Compound & Space group & Case & Functional & Result \\
\hline
UVF6 & Fm-3m & - & r2SCAN+U & d_NN(V–F) 2.06 Å; d_NN(U–F) 2.19 Å \\
CdGaCrO₄ & Imma & - & r2SCAN+U shifted to the HSE06 gap & photon energy hν at the 1 per micron onset of direct absorption 4.26 eV; computed optical absorption onset relative to E_g 0.87 eV; photon energy hν at the 10 per micron onset of direct absorption 4.65 eV; α at 589 nm (direct transitions only) 0.00 per μm; ideal solar cell efficiency η (thickness L = 0.5 μm, direct absorption) 0.1 % \\
Pd₈InSb₂ & Cm & 121Sb Mössbauer spectrum & r2SCAN meta-GGA & isomer shift (IS) at the Sb site relative to InSb 1.98 mm/s; quadrupole coupling eQV_zz at the Sb site 2.73 mm/s; V_zz(Sb) -6.23 ×10²¹ V/m²; antimony electric field gradient (EFG) asymmetry parameter 0.49 \\
LaAgSn₂Te₄ & P2/m & - & r2SCAN+rVV10 & average QTAIM atomic volume of Ag 22.7 Å³; average QTAIM atomic volume of La 23.6 Å³; average QTAIM atomic volume of Sn 25.6 Å³; average QTAIM atomic volume of Te 39.2 Å³ \\
NiSnF₆ & C2/m & - & HSE06 hybrid DFT & computed minimum direct energy gap 5.40 eV; computed band gap with SOC 5.35 eV \\
ZrTaNi₂ & Amm2 & - & r2SCAN meta-GGA & C_abs/V of a small sphere in water (400–700 nm) 12 μm²/μm³; C_abs/V of a small sphere in water (700–1350 nm) 4.8 μm²/μm³ \\
NiIr₃Ga₄ & I4/mmm & - & r2SCAN meta-GGA & shear modulus 68.4 GPa; E 185 GPa; Poisson coefficient 0.35; calculated density 14 g cm⁻³; K 209 GPa; A_U 1.1 \\
CaNiAs₂ & I-4m2 & - & r2SCAN meta-GGA & arsenic electric field gradient (EFG) asymmetry parameter 0.22; magnitude of e²qQ/h at the As site 118 MHz; highest-frequency As NQR line 59.4 MHz \\
Sr2Rh4Sn3Ge & P-4m2 & - & r2SCAN meta-GGA & interband contribution to ε_2 at 0.5 eV 96; interband contribution to ε_2 at 0.75 eV 51; interband contribution to ε_2 at 1 eV 38; interband contribution to ε_2 at 1.25 eV 30; interband contribution to ε_2 at 1.5 eV 19; interband contribution to ε_2 at 2 eV 11 \\
Tb₄ZrAl₁₅ & R-3m & - & r2SCAN meta-GGA & formation enthalpy -0.5 eV/atom \\
Li2PdF6 & P42/mnm & - & HSE06 hybrid DFT & computed minimum direct energy gap 4.28 eV; computed band gap with SOC 4.27 eV \\
Cs₃Pd₂Cl₇ & I4/mmm & - & r2SCAN+rVV10 shifted to the HSE06 gap & computed optical absorption onset relative to E_g 0.25 eV; photon energy hν at the 10 per micron onset of direct absorption 2.20 eV; α at 589 nm (direct transitions only) 0.00 per μm; ideal solar cell efficiency η (thickness L = 0.5 μm, direct absorption) 16.0 % \\
Eu₂PdH₆ & I4/mmm & - & r2SCAN meta-GGA & formation enthalpy -0.6 eV/atom \\
YFe3(BO3)4 & P3121 & - & r2SCAN+U & cell volume per atom 10 Å³ per atom \\
Rb3Ce2AcTe6 & C2/m & - & r2SCAN+rVV10 & average QTAIM atomic volume of Rb 30.3 Å³; average QTAIM atomic volume of Ce 23.3 Å³; average QTAIM atomic volume of Ac 27.6 Å³; average QTAIM atomic volume of Te 54.1 Å³ \\
ScNb₂Rh₉ & P4/mmm & - & r2SCAN meta-GGA & mean Bader effective charge Q_B of Sc 1.60 e; mean Bader effective charge Q_B of Nb 1.50 e; mean Bader effective charge Q_B of Rh -0.51 e \\